DFT results

cyclo[CH₂CH₂CH₂CH₂CH₂] adsorbed on an Al/Cu-terminated η2-CuAl(001) slab (axes b < c < a) by RPBE//rev-vdW-DF2 (remark: the same calculation in rev-vdW-DF2 missed its lab check) => binding energy to the surface (negative if bound) 0.19 eV, formation energy with CH₄(g) and H₂(g) as reference states 4.30 eV
Al on Si's site near the interface of SiO2 on the polar faces of 4H-SiC, 0.6 Å into the 4H-SiC from interface 1, the Si face, (0001), of 4H-SiC against SiO2 by HSE06 (remark: one site in one model; shallow levels aren't counted) => equilibrium charge state for EF = E_VBM of 4H-SiC 0.00 e, q(EF = EC), 4H-SiC -1 e
(111)-oriented bixbyite In₂O₃ with a bare surface, surface In atom (bonded to 5 O, and to O of the adsorbate; 1.0 Å below the adsorbate-free surface's top heavy atom; one of 2 alike) beside intact adsorbed acetylacetone (enol), coverage 0.56 × 10¹⁴ cm⁻² by PBEsol ΔSCF on r2SCAN+rVV10 geometries (remark: at best metastable, as a reacted form is lower) => binding energy offset of the indium 3d5/2 photoemission peak from the substrate's own peak 0.10 eV
a single Ti adatom on Cu(110) under 3% of biaxial tension by r2SCAN+rVV10 => d_min(adatom–Cu) at the saddle point of the lowest-energy hopping path 2.42 Å, zTS − z_top(clean) for the lowest-barrier hop 1.19 Å, q_Bader at the saddle point of the easiest hop 1.05 e, magnitude of the adatom's Hirshfeld spin moment at the transition state of the lowest-barrier hop 1.65 μ_B
AlTa₂C (space group P6₃/mmc, #194), substitutional beryllium on the aluminum site (Be_Al) by r²SCAN (remark: not checked against measurements) => Be impurity formation energy, referenced to bulk Be and bulk Al 1.07 eV
InGaZnO4 (space group P2/m), N on O's site next to a vacancy of Zn, with its cations ordered, on the O site with 2 Ga + 2 Zn neighbours at a mean 1.99 Å, net spin 2 μB at charge +1 and 1 μB at charge 0 by DD-r2SCAN (remark: one charge is never the lowest (negative U); from an extrapolated curve; such barriers missed their lab check, and real ones can be far lower) => hole capture barrier Eb (classical, CCD, initial charge state q = 0) 0.50 eV
gaseous SeCl(OtBu), name: (tert-butoxo)chloroselenium by ωB97M-V//ωB97X-D3(BJ) (remark: not checked against measurements) => IE_v 8.67 eV, adiabatic EA 1.67 eV, vertical detachment energy of the anion 3.52 eV
ordered Hf₀.₅Zr₀.₅O₂ (space group Pc, #7), substitutional chromium on the hafnium site (Cr_Hf), polar orthorhombic phase, Hf and Zr in alternate (001) planes, charge 0, spin 1, about C1 symmetry, nucleus: O with 1 Cr at 2.12 Å, 2 Zr at 2.14 to 2.34 Å and 1 Hf at 2.25 Å, 2.12 Å from the atom with the most spin by DD-PBE0 on HSE06 geometries => ¹⁷O Fermi contact term 2.05 MHz, ¹⁷O dipolar hyperfine coupling T (A∥ = a_iso + 2T) 1.46 MHz, oxygen-17 quadrupole coupling constant (QCC) -1.79 MHz, spin density integrated over the atom's Voronoi cell 0.006 electrons
AlTi₂N (space group P6₃/mmc, #194), migration of the manganese interstitial by r²SCAN (remark: not checked against measurements) => migration barrier within the (001) plane 0.19 eV, highest saddle-point energy along the Mn diffusion path relative to bulk Mn 2.63 eV
Dy2O3 (space group Ia-3), Rh on Dy's site, on the 8a site with 6 O neighbours at a mean 2.28 Å, in the growth that favours it most, with chemical potentials relative to the elements of 0 eV for Rh and -6.89 eV for Dy by r2SCAN with HSE06 band edges (remark: an unsure finite-size correction; the guest's 4f shell is frozen; not checked against measurements) => formation energy (charge -4, Fermi level at VBM) 19.56 eV
tetragonal strontium titanium oxide, substitutional gold on the titanium site (Au_Ti), charge -2, spin 1/2, about C1 symmetry, nucleus: Ti with 6 O at 1.84 to 2.09 Å, 3.92 Å from the atom with the most spin by r2SCAN on HSE06 geometries (remark: hardly checked against measurements for such a metal; this charge is never the stable one; some of the distortion may be the host's own; in a test radical the isotropic part was over 25% off the all-electron value) => isotropic HFCC of titanium-47 -7.98 MHz, ⁴⁷Ti anisotropic hyperfine coupling b (A∥ = a + 2b) -1.55 MHz
β-Si₃N₄(0001) functionalized with NH₂ at 6.0/nm² and NH at 6.0/nm², loss peak (mostly the antisymmetric N-H stretch of hydrogen-bonded NH2 bonded to Hf and Si) in the infrared difference spectrum (after less before, reacting groups only, field normal to the surface, 20 cm-1 line width) of the step N-H* + N-HfCl3* → (N)2HfCl2* + HCl (earlier: HfCl4 binds at N-H and loses Cl as HCl), simulation cell of 1.5 nm² by r2SCAN+rVV10 (remark: such values missed their lab check in r2SCAN+rVV10; the product may have lower forms) => harmonic vibrational wavenumber ν̃ 3468 cm^-1